First-principles data

compound, space group, system, functional, remark, result, experiment
Sc₅Ag₄Cd, "P4/mmm, No. 123", -, MACE-MPA-0 (machine-learned potential), -, Voigt–Reuss–Hill shear modulus 33.61 GPa; Hill-averaged Young's modulus 86.91 GPa; elastic stiffness constant C11 96.26 GPa; elastic stiffness constant C12 55.52 GPa; elastic stiffness constant C13 57.49 GPa; elastic stiffness constant C33 95.93 GPa, -
Ca₂Ti₂SnO₈, "C2/m, No. 12", -, HSE06, -, computed smallest valence-to-conduction band gap at the same k-point 4.891 eV, -
Cd₂Zn₂S₃Se, "P3m1, No. 156", -, PBEsol, -, computed smallest valence-to-conduction band gap at the same k-point 1.127 eV, -
Cd₃Hg₃S₄Te₂, "P3m1, No. 156", -, LDA, doubtful: it includes the strain energy of another functional's geometry, formation energy per atom -0.33 eV/atom, -
Sr₂Ni₃O₈, "C2/m, No. 12", -, r2SCAN, -, formation energy per atom -1.65 eV/atom, -
Mg2Lu2O5, P63/mmc, -, HSE06, -, computed smallest valence-to-conduction band gap at the same k-point 4.348 eV; direction-averaged hole mass mh (harmonic mean) 1.586 mₑ; median optical transition energy 11.07 eV, -
Fe5CoNi6, Cmmm, -, PET-OMat-S (machine-learned potential), -, bulk modulus B 176 GPa, -
Ru3Ni2GeSi4, Amm2, -, PBEsol, -, formation energy per atom -0.48 eV/atom, -
BaSr₂GaO₄F, "I4/mcm, No. 140", -, HSE06, -, average volume per atom 15.2 Å³ per atom, -
Mo₂CoNi₂Si₄, "P3m1, No. 156", -, PBEsol, -, D(E) averaged from about 0.2 eV below to about 0.2 eV above EF 0.457 states/eV per atom; Voigt–Reuss–Hill shear modulus 66.22 GPa; Hill-averaged Young's modulus 178.2 GPa; elastic stiffness constant C11 257.2 GPa; elastic stiffness constant C12 168.2 GPa; elastic stiffness constant C13 146.3 GPa, -
IrNiSi, P4/nmm, -, WC, -, D(E) averaged from about 0.2 eV below to about 0.2 eV above EF 0.787 states/eV per atom, -
La₄Pd₃Rh, "P-1, No. 2", "(001) plane strained biaxially by +2%, remaining dimensions unchanged", PBEsol, -, D(E) averaged from about 0.4 eV below to about 0.4 eV above EF 0.706 states/eV per atom; ΔE vs. the undeformed cell 9.773 meV/atom; half-trace of the in-plane stress tensor (compression negative) 3.078 GPa, -
C₉H₉ClO₃, "P2₁, No. 4", at 1 GPa, LDA, doubtful, electron effective mass m* 5.17 mₑ, -
Fe9Co2Pd, P4/mmm, -, LDA, -, orbital contribution to the magnetic moment of the most magnetic element 0.056 μB; Poisson's ratio (Hill) 0.320; isotropic aggregate VP 6.190 km s⁻¹; polycrystalline shear wave velocity 3.185 km s⁻¹; Debye temperature from elastic wave velocities 477.6 K, -
K2SI3Br3, Fmm2, -, PBEsol, -, average volume per atom 33.4 Å³ per atom, -
CmCl₃, "P6₃/m, No. 176", applied [11-20]–[1-100] shear of +1.2%, LDA+U+SOC, -, magnetization M 1.65 Bohr magnetons per atom, -
NbSnS₂Se₂, "P-3m1, No. 164", (0001) in-plane biaxial strain of +1%, r2SCAN+D3(BJ), -, average volume per atom 22.7 Å³ per atom, -
Al6Se5S, P3m1, at 1.5 GPa, r2SCAN+D3(BJ), -, direction-averaged hole mass mh (harmonic mean) 0.450 mₑ, -
Cr5AlSi4, P4/mmm, -, PBEsol, -, magnetization M 0.62 Bohr magnetons per atom, -
vacancy-ordered double perovskite Cs2SnBr6, Fm-3m, -, r2SCAN, -, average volume per atom 36.7 Å³ per atom, -
CrVMoN3, P3m1, -, PBEsol+SOC, doubtful, D(E) averaged from about 0.2 eV below to about 0.2 eV above EF 0.548 states/eV per atom; maximum spin magnetic moment on a single atom 1.974 μB; largest magnitude of the atomic orbital moment μL 0.017 μB, -
LaLuPBi, "R3m, No. 160", -, r2SCAN, -, average volume per atom 28.4 Å³ per atom, -
BaAlCuS₃, "Cmcm, No. 63", -, r2SCAN, doubtful, direction-averaged hole mass mh (harmonic mean) 1.002 mₑ, -
Ni₅Sn₂, "P4/mmm, No. 123", -, HSE06, -, formation energy per atom -0.11 eV/atom, -
NaSeO₄, "P-1, No. 2", using the NaSO₄ cell parameters, WC, -, computed bandgap energy 3.46 eV, -
NiAl₂Cu₃, "Pmmm, No. 47", -, HSEsol, -, frequency of the lowest Γ-point optical mode (negative values denote imaginary frequencies) 134.5 cm⁻¹, -
LaNiSn, "P-62m, No. 189", -, r2SCAN, -, D(E) averaged from about 0.2 eV below to about 0.2 eV above EF 0.311 states/eV per atom, -
HfZr₃S₃Se₅, "Cm, No. 8", -, SevenNet-0+D3(BJ) (machine-learned potential), -, average volume per atom 23.4 Å³ per atom, -
Au₂BiSe, "R-3m, No. 166", -, HISS, -, computed bandgap energy 0.00 eV, -
MgBeSi₂As₄, "I-4, No. 82", -, LAK, -, direction-averaged hole mass mh (harmonic mean) 0.285 mₑ, -
Al₄CO₄, "Cmc2₁, No. 36", uniaxial strain ε = -1% along [100], r2SCAN, -, onset of the high-absorption region (α ≥ 10/μm) 5.689 eV; spectral reflectance at 589 nm 8.286 %; refractive index at 589 nm 1.808; extinction coefficient at 589 nm 0.000; refractive index at 193 nm 2.285; extinction coefficient at 193 nm 0.382, "unstrained Al4CO4 (orthorhombic): refractive index = 1.985 (at 589 nm, least principal value)"
In₂GeO₂, "I4/mmm, No. 139", -, MACE-MPA-0 (machine-learned potential), -, average volume per atom 16.8 Å³ per atom, -